Crystal & Space group & Theory & Remark & Formation energy referenced to the R3 phases of LiSc2BiO6 and LiAl2BiO6 [meV per atom] \\
\hline
LiScAlBiO6 & R3 & DFT-HSE06 & doubtful: it includes the strain energy of another functional's geometry & 26.16 \\